Calculated properties

Crystal, Symmetry, Case, Theory, Remark, Result
cubic TbCo4Au, No. 216, -, PET-OMat-S (machine-learned potential), -, polycrystalline longitudinal elastic wave velocity vl 4.208 km/s; isotropic aggregate VS 2.070 km/s; θD from elastic constants 284.3 K
PrMo2Si2C, P4/mmm, -, WC, -, DOS near EF (about ±0.2 eV) 0.524 states/eV per atom
tetragonal Ru5CoNi2, No. 139, at p = 16 GPa, r2SCAN+SOC, -, DOS near EF (about ±0.2 eV) 0.974 states/eV per atom; largest atomic spin magnetic moment 1.585 μB; largest absolute orbital contribution to an atom's magnetic moment 0.066 μB
Ba2AsVN4, P4mm, -, DFT (PBEsol), -, DOS near EF (about ±0.2 eV) 0.180 states/eV per atom
monoclinic Mn5B2, No. 15, -, hybrid DFT (HSE06), doubtful: the result may owe much to the strain of another method's geometry, DOS near EF (about ±0.4 eV) 0.312 states/eV per atom; spin polarization near EF -17.14 %; largest atomic spin magnetic moment 3.156 μB
monoclinic Bi2Te3O10, No. 15, -, MACE-MPA-0 (machine-learned potential), doubtful: it relaxed to a cell whose proportions differ from the given one's by over 8%, atomic volume 17.6 Å3/atom
monoclinic BaSP2O8, No. 12, -, hybrid DFT (HSE06), -, "⟨dNN⟩ (S site, 6-fold coordination) 1.911 Å"
monoclinic C21H12OSe2, No. 13, -, r2SCAN+D3(BJ), -, direction-averaged hole mass mh (harmonic mean) 1.272 m₀